Simulation summary

## amorphous HfO2 sandwiched between TiN(001) electrodes with 5.2 additional O atoms/nm², Ti atom (bonded to 5 N at 2.04 to 2.14 Å and 1 Cl at 2.42 Å; bonded to the added Cl; in the electrode's outer plane) at Cl on O's site (2.3 Å into the amorphous HfO2 from the electrode's outer plane) in a stack
DFT-r2SCAN results
remark: one small model of the interface; the stack has a lower, rebuilt form
Bader charge of Ti (ground state): 1.95 e

## clean TiN(100), surface Ti atom (bonded to 5 N, and to Cl of the adsorbate; 0.1 Å below the adsorbate-free surface's top heavy atom; one of 2 alike) beside intact adsorbed SiH2Cl2, coverage 0.86 per nm²
r2SCAN on r2SCAN+rVV10 geometries results
remark: at best metastable, as a reacted form is lower
Bader charge of Ti (ground state): 1.81 e
Bader charge of Ti (with the core hole, counting its charge): 1.43 e

## bare C54-TiSi2(001), surface Ti atom (bonded to 7 Si, and to Ga of the adsorbate; level with the adsorbate-free surface's top heavy atom) beside reacted GaEt3 (split into C4H10Ga (on Si and Ti) and C2H5 (on Si and Ti)), coverage 0.64 per nm²
r2SCAN on r2SCAN+rVV10 geometries results
remark: the thin slab distorts; the surface is metastable, as it has a lower form; other products may be lower
Bader charge of Ti (ground state): 1.26 e
Bader charge of Ti (with the core hole, counting its charge): 0.85 e

## rutile TiO2 (P42/mnm), Mg on Ti's site, charge -2, atom: Ti with 6 O at 1.88 to 2.00 Å, 2.9 Å from the defect
DFT-r2SCAN results
Bader charge of Ti (ground state): 2.33 e
change in the Bader charge of Ti (from the perfect crystal): -0.01 e

## monoclinic ZrO2(010) between TiN(001) electrodes, Ti atom (bonded to 5 N at 2.07 to 2.20 Å and 1 O at 2.18 Å; in the electrode's outer plane) in a stack
DFT-r2SCAN results
remark: one small model of the interface; the stack has a lower, rebuilt form; the stack's own moments are left out
Bader charge of Ti (ground state): 1.91 e

## cubic Nb (Im-3m), Ti substituting for Nb at the (112) coherent twin boundary, after sliding sideways from the ideal structure
DFT-r2SCAN results
Bader charge of Ti (on the site nearest the fault plane): 0.92 e
distance from Ti to its nearest atom (on the site nearest the fault plane): 2.799 Å
Bader charge of Ti (far from the fault): 0.93 e
distance from Ti to its nearest atom (far from the fault): 2.868 Å
relaxation volume (far from the fault): -1.0 Å³

## orthorhombic Hf0.5Zr0.5O2 slab between the (111) surfaces of two TiN electrodes, Ti atom (bonded to 3 N at 2.05 to 2.10 Å, 2 O at 2.27 to 2.32 Å and 1 Zr at 3.53 Å; in the electrode's outer plane that the polarization points towards) in a stack
DFT-r2SCAN results
remark: one small model of the interface; the stack's own moments are left out
Bader charge of Ti (ground state): 1.41 e

## β-Si3N4 (0001) with surface densities of 6.0 nm⁻² for NH2 and 6.0 nm⁻² for NH, Ti atom (bonded to 4 Br, and to N of the surface) of intact adsorbed TiBr4, coverage 0.67 per nm²
r2SCAN on r2SCAN+rVV10 geometries results
Bader charge of Ti (ground state): 1.93 e

## trigonal W2C (P-31m), interstitial Ti diffusion
DFT-r2SCAN results
Bader charge of Ti (at the transition state): 1.09 e
magnetic moment of Ti (at the transition state): 0.0 μB
relaxation volume (at the transition state): 17.3 Å³
shortest Ti-C distance (at the transition state): 2.18 Å
shortest Ti-W distance (at the transition state): 2.41 Å

## Ti atom dissolved interstitially in amorphous Ta75Si25, relaxed from the largest voids, mean over sites
DFT-r2SCAN results
remark: a learned potential made the glass
Bader charge of Ti (at the easiest hop's saddle): 0.87 e
Bader volume of Ti (at the easiest hop's saddle): 11.0 Å³
magnetic moment of Ti (at the easiest hop's saddle): 0.0 μB
distance from Ti to its nearest atom (at the easiest hop's saddle): 2.45 Å

## amorphous Al2O3 bearing 7.2 OH groups per square nanometer, Ti atom (bonded to 4 F, and to 3 O of the surface) of intact adsorbed TiF4, coverage 0.90 per nm²
r2SCAN on r2SCAN+rVV10 geometries results
remark: one small patch, and a learned potential made the glass; the surface is metastable, as it has a lower form; partly dissociated, with a bond stretched by over 18%; a bond of the surface opens; less sure, as electrons probably drifted into a level that the hole pulls down
Bader charge of Ti (with the core hole, counting its charge): 2.23 e
adsorbate's gain of Bader electrons with the core hole (which overstates the charge transfer): 0.56

## one Ti atom on free-standing monolayer 1H-MoS2 with one S vacancy in the top face, under 6% biaxial tensile strain, where it lands from below
r2SCAN+rVV10 results
Bader charge of Ti: 1.30 e
Hirshfeld moment of Ti: 0.07 μB
net spin moment: 2 μB
shortest Ti-S distance: 2.48 Å
shortest Ti-Mo distance: 2.57 Å

## tetragonal Mo2N (I4_1/amd), Ti diffusing by the vacancy mechanism, on Mo's site, paired with a vacancy of Mo
DFT-r2SCAN results
Bader charge of Ti (in the lowest state): 1.51 e
magnetic moment of Ti (in the lowest state): 0.0 μB
relaxation volume (in the lowest state): -2.1 Å³
shortest Ti-N distance (in the lowest state): 1.99 Å

## one titanium atom on free-standing monolayer 1H-MoSe2 with a vacancy of one molybdenum and all its six selenium neighbours, where it lands
r2SCAN+rVV10 results
Bader charge of Ti: 1.44 e
Hirshfeld moment of Ti: 0.06 μB
net spin moment: 2 μB
shortest Ti-Se distance: 2.56 Å
shortest Ti-Mo distance: 3.02 Å

## clean (100) surface of silicon with p(2×2) ordering of buckled dimers, Ti atom (bonded to 4 O, and to 2 Si of the surface) of intact adsorbed Ti(OMe)4, coverage 0.85 per nm²
r2SCAN on r2SCAN+rVV10 geometries results
Bader charge of Ti (ground state): 2.11 e

## TiN(001)/a-HfO2/a-SiO2/TiN(001) with 1.7 nm⁻² of excess O, Ti atom (bonded to 4 N at 1.98 to 2.11 Å and 1 O at 2.22 Å; 3.4 Å from the defect's centre; in the electrode's outer plane against the amorphous HfO2) at Al on N's site (2.3 Å into the amorphous HfO2 from the electrode's outer plane) in a stack
DFT-r2SCAN results
remark: one small model of the interface; includes a wider rearrangement of the stack; atoms move off their sites
Bader charge of Ti (ground state): 1.66 e

## one Ti atom on freestanding single-layer h-BN with an isolated B monovacancy, where it lands
r2SCAN+rVV10 results
Bader charge of Ti: 1.58 e
Hirshfeld moment of Ti: 0.96 μB
net spin moment: 1 μB
shortest Ti-N distance: 1.86 Å

## bare Ru(0001), Ti atom (in Cl3Ti; bonded to 3 Cl, and to Ru of the surface) of the adsorbed product of the step TiCl4 → TiCl3* + Cl*, coverage 0.99 per nm²
r2SCAN on r2SCAN+rVV10 geometries results
remark: the product may have lower forms
Bader charge of Ti (ground state): 1.58 e
Bader charge of Ti (with the core hole, counting its charge): 1.25 e
adsorbate's gain of Bader electrons with the core hole (which overstates the charge transfer): 1.21